DFT results

formula	space group	system	method	result
AlH₃	Pnnm, No. 58	-4.5% biaxial strain in the (010) plane	PBEsol	E_strain 11.89 meV per atom; avg. in-plane stress (+ = tension) -4.611 GPa
ScInAl₂O₆	R3, No. 146	+2% biaxial strain in the (11-20) plane	RPBE	E_strain 7.278 meV per atom; avg. in-plane stress (+ = tension) 5.375 GPa
TiMoS₄	P6̄m2, No. 187	+1.5% uniaxial strain along [1-100], other dimensions held	LDA	E_strain 2.524 meV per atom; uniaxial stress (tension positive) 3.015 GPa
Ge₅Si	Imm2, No. 44	+1% biaxial strain in the (001) plane	GFN1-xTB (tight binding)	E_strain 1.559 meV per atom; avg. in-plane stress (+ = tension) 1.041 GPa
TiNbSi₄	F222, No. 22	-1.2% biaxial strain in the (010) plane	PET-OMat-S (machine-learned potential)	E_strain 5.601 meV per atom; avg. in-plane stress (+ = tension) -5.239 GPa
Zr2HfTiO8	P1	-0.5% biaxial strain in the (100) plane	LDA	E_strain 0.804 meV per atom; avg. in-plane stress (+ = tension) -2.017 GPa
In₂CS	P3m1, No. 156	+2% biaxial strain in the (0001) plane	PBE+D3(BJ)	E_strain 8.601 meV per atom; avg. in-plane stress (+ = tension) 3.149 GPa
La₃Tl	Pm3̄m, No. 221	+1% biaxial strain in the (001) plane	PET-MAD-S 1.6 (machine-learned potential)	E_strain 0.156 meV per atom; avg. in-plane stress (+ = tension) 0.166 GPa
SrPdO₂	P4/mmm, No. 123	+2% biaxial strain in the (100) plane, other dimensions held	PET-MAD-S 1.6 (machine-learned potential)	E_strain 9.248 meV per atom; avg. in-plane stress (+ = tension) 4.939 GPa
FeCoNi₂	Pmma, No. 51	+0.8% biaxial strain in the (001) plane	MACE-MPA-0 (machine-learned potential)	E_strain 1.624 meV per atom; avg. in-plane stress (+ = tension) 2.862 GPa
ordered Mg₀.₅Cd₀.₅GaAlO₄	Imm2, No. 44	+1% uniaxial strain along [100]	PBEsol	E_strain 0.609 meV per atom; uniaxial stress (tension positive) 2.009 GPa
LiPb₂O₆I	Fm3̄m, No. 225	+1.5% biaxial strain in the (111) plane	PBE	E_strain 2.357 meV per atom; avg. in-plane stress (+ = tension) 2.068 GPa
ordered ZnGa₀.₅Al₁.₅O₄	Cm, No. 8	-4.5% biaxial strain in the (010) plane	MACE-MPA-0 (machine-learned potential)	E_strain 34.98 meV per atom; avg. in-plane stress (+ = tension) -11.82 GPa
CdZnSeTe	P3m1	+1.6% uniaxial strain along [11-20], other dimensions held	PBEsol	E_strain 1.435 meV per atom; uniaxial stress (tension positive) 1.201 GPa
NaBaTiBiO₆	F4̄3m, No. 216	-2% uniaxial strain along [001]	PBE	E_strain 4.443 meV per atom; uniaxial stress (tension positive) -5.151 GPa
LiLaPbP₂	Pmmm, No. 47	-0.75% biaxial strain in the (001) plane	PET-OMat-S (machine-learned potential)	E_strain 1.084 meV per atom; avg. in-plane stress (+ = tension) -1.034 GPa